outward O diffusion at the C49-TiSi2(021) surface with Si termination, axes a < c < b, the most weakly bound atom of an adsorbed layer of 4.9 O atoms/nm² (4 per cell), with the others left on the surface, from its most stable site up to 2.37 Å deep to that on the surface by BEEF-vdW + harmonic transition-state theory on rescaled rev-vdW-DF2 geometries and vibrations (remark: not checked against measurements; the real surface would probably be partly covered by its own adatoms) -> log10 of the rate coefficient in 1/s at 200 °C 10.9, log10 of the rate coefficient in 1/s at 300 °C 11.2, log10 of the rate coefficient in 1/s at 400 °C 11.5
outward hopping of O at the Si termination of ZrSi2(021), a, b, c with c < a < b, 4.9 atoms of O per nm² adsorbed (3 per cell), weakest-bound atom's move from its most favourable site 2.58–5.16 Å below the surface to its most favourable site at most 2.58 Å below, the others remaining on the surface by r²SCAN+rVV10 + harmonic transition-state theory on rescaled rev-vdW-DF2 geometries and vibrations (remark: not checked against measurements) -> log10 of the rate coefficient in 1/s at 200 °C 6.7, log10 of the rate coefficient in 1/s at 300 °C 7.8, log10 of the rate coefficient in 1/s at 400 °C 8.6
non-crystalline CaMgSi2O6, reaction Ca-O + H2 → Ca-H + H-O of one molecule with one Ca-O bond, one site picked for a low TS, d(Ca–O) = 2.31 Å, CN(attacked Ca) = 6 O, CN(leaving O) = 1 Si + 2 Ca, angles to the bond at O = 108°, 132° by transition-state theory on r²SCAN+rVV10 (remark: not checked against measurements; a learned potential made the glass; other bonds change too; the search is unsure in glasses with a metal; the attacked bond doesn't fully break; no tunnelling or back reaction) -> intrinsic rate constant at 400 °C with the molecule in place at the bond (log10 of the value in s⁻¹) 5.2, log10 of the number of reactions per bond per second at 400 °C when equilibrated with the gas at 1 bar -1.1, intrinsic rate constant at 900 °C with the molecule in place at the bond (log10 of the value in s⁻¹) 8.1, log10 of the number of reactions per bond per second at 900 °C when equilibrated with the gas at 1 bar 2.1
outward diffusion of C at the Al/Ru-terminated RuAl(110) surface, 1.3 C atoms/nm², from its most stable site up to 2.15 Å deep to that on the surface by r²SCAN+rVV10 + harmonic transition-state theory on rescaled rev-vdW-DF2 geometries and vibrations (remark: not checked against measurements; the slab may have a lower magnetic state) -> log10 of the rate coefficient in 1/s at 200 °C 7.0, log10 of the rate coefficient in 1/s at 300 °C 8.1, log10 of the rate coefficient in 1/s at 400 °C 8.8
non-crystalline Y2Si2O7, reaction Y-O + NH3 → Y-NH2 + H-O of one molecule with one Y-O bond, one site picked for a low TS, d(Y–O) = 2.39 Å, CN(attacked Y) = 8 O, CN(leaving O) = 1 Si + 2 Y, angles to the bond at O = 92°, 112° by transition-state theory on r²SCAN+rVV10 (remark: not checked against measurements; a learned potential made the glass; other bonds change too; may be several orders of magnitude too high; the search is unsure in glasses with a metal; no tunnelling or back reaction) -> intrinsic rate constant at 25 °C with the molecule in place at the bond (log10 of the value in s⁻¹) 6.4, log10 of the number of reactions per bond per second at 25 °C when equilibrated with the gas at 1 bar 2.6
outward N diffusion at TiSi(210) (Si/Ti termination), axes b < c < a, the most weakly bound atom of an adsorbed layer of 10.3 N atoms/nm² (10 per cell), with the others left on the surface, from its most stable site 2.15 to 4.3 Å deep to that up to 2.15 Å deep by RPBE + harmonic transition-state theory on rescaled rev-vdW-DF2 geometries and vibrations (remark: not checked against measurements; the layer reconstructs the surface, and other reconstructions may be lower) -> log10 of the rate coefficient in 1/s at 200 °C 1.2, log10 of the rate coefficient in 1/s at 300 °C 3.3, log10 of the rate coefficient in 1/s at 400 °C 4.7
outward diffusion of O at the Pt(111) surface, the most weakly bound atom of an adsorbed layer of 4.2 O atoms/nm² (2 per cell), with the others left on the surface, from its most stable site up to 2.15 Å deep to that on the surface by BEEF-vdW + harmonic transition-state theory on rescaled rev-vdW-DF2 geometries and vibrations (remark: not checked against measurements) -> log10 of the rate coefficient in 1/s at 200 °C 11.9, log10 of the rate coefficient in 1/s at 300 °C 12.1, log10 of the rate coefficient in 1/s at 400 °C 12.2
near-surface diffusion of atomic O into the Ru(10-11) slab, O coverage 4.5 nm⁻² (3 per cell), least strongly bound atom, lowest-energy subsurface site at depth ≤ 2.15 Å → lowest-energy site at depth 2.15–4.3 Å, others stay on the surface by r²SCAN+rVV10 + harmonic transition-state theory on rescaled rev-vdW-DF2 geometries and vibrations (remark: not checked against measurements) -> log10 of the rate coefficient in 1/s at 200 °C -16.4, log10 of the rate coefficient in 1/s at 300 °C -11.3, log10 of the rate coefficient in 1/s at 400 °C -7.6
non-crystalline WO3, reaction W-O + HF → W-F + H-O of one molecule with one W-O bond, single typical site: bond length 1.94 Å, W under attack with 6 O neighbors, departing O with 2 W neighbors and a bond angle of 121° by transition-state theory on r²SCAN+rVV10 (remark: not checked against measurements; a learned potential made the glass; its cells are open ones, with large voids; the search is unsure in glasses with a metal; the attacked bond doesn't fully break; no tunnelling or back reaction) -> intrinsic rate constant at 400 °C with the molecule in place at the bond (log10 of the value in s⁻¹) 4.8, log10 of the number of reactions per bond per second at 400 °C when equilibrated with the gas at 1 bar 0.8, intrinsic rate constant at 900 °C with the molecule in place at the bond (log10 of the value in s⁻¹) 7.6, log10 of the number of reactions per bond per second at 900 °C when equilibrated with the gas at 1 bar 2.8
inward migration of N at the Si-terminated h-MoSi2(10-11) surface, N overlayer of areal density 5.6 nm⁻² (4 atoms per cell), most weakly held atom penetrating from its optimal site on the surface to its optimal site no more than 2.15 Å beneath it, remainder left adsorbed by r²SCAN+rVV10 + harmonic transition-state theory on rescaled rev-vdW-DF2 geometries and vibrations (remark: not checked against measurements; the layer reconstructs the surface, and other reconstructions may be lower; metastable, as a structure with another adatom moved lies lower; a whole plane shifted sideways, so it may depend on the slab's size; a lower route may have been missed; the saddle leads to a state with another adatom moved) -> log10 of the rate coefficient in 1/s at 200 °C -1.4, log10 of the rate coefficient in 1/s at 300 °C 1.1, log10 of the rate coefficient in 1/s at 400 °C 2.8
outward diffusion of O at the Si-terminated IrSi(011) surface, axes b < a < c, the most weakly bound atom of an adsorbed layer of 10.2 O atoms/nm² (8 per cell), with the others left on the surface, from its most stable site up to 2.15 Å deep to that on the surface by BEEF-vdW + harmonic transition-state theory on rescaled rev-vdW-DF2 geometries and vibrations (remark: not checked against measurements; the layer reconstructs the surface, and other reconstructions may be lower; a whole plane shifted sideways, so it may depend on the slab's size; the highest saddle may be that of a move along the surface; the saddle leads to a state with a displaced host atom) -> log10 of the rate coefficient in 1/s at 200 °C -3.4, log10 of the rate coefficient in 1/s at 300 °C -0.5, log10 of the rate coefficient in 1/s at 400 °C 1.5
SiBCN (amorphous, 8 at% H, model formula Si28B24N54C8H10), reaction B-C + CH3OH → B-OCH3 + H-C of one molecule with one B-C bond, single typical site, bond length 1.6 Å, target B coordination: 2 N and 1 C, leaving C coordination: 4 B, angles to the bond at C: 108°, 118°, 119° by transition-state theory on r²SCAN+rVV10 (remark: not checked against measurements; the glass is a bond-switching model; this glass's gap and easiest reactions may be those of defects; no tunnelling or back reaction) -> intrinsic rate constant at 400 °C with the molecule in place at the bond (log10 of the value in s⁻¹) -5.8, log10 of the number of reactions per bond per second at 400 °C when equilibrated with the gas at 1 bar -7.2, intrinsic rate constant at 900 °C with the molecule in place at the bond (log10 of the value in s⁻¹) 0.9, log10 of the number of reactions per bond per second at 900 °C when equilibrated with the gas at 1 bar -2.8